{"formula": "transition state 3 in the aqueous-phase Y–O scission of the Y2O3 model cluster YF2(H2O)-OY(OH)2(H2O) by H3PO4", "case": "3 further explicit waters, etchant at 1 mol/L, a path on which the metal first binds the new group; at this point: Y-O breaks", "xc": "ωB97M-V/SMD//B3LYP-D4", "Wiberg bond order between the central Y and the leaving O": 0.09, "IAO atomic charge at the Y centre [e]": 1.48, "IAO-derived partial atomic charge on the O being displaced [e]": -0.84}